2H-tungsten diselenide, P$_{\mathrm{Se}}$-V$_{\mathrm{Se}}$ pair, 2H polytype, at the measured lattice, charge -1, atom: Se with 3 W at 2.49 to 2.51 Å, 3.5 Å from the defect
functional: r²SCAN
Se Bader charge q (ground state): -0.55 e
Δq$_{Bader}$(Se) relative to the pristine bulk: -0.01 e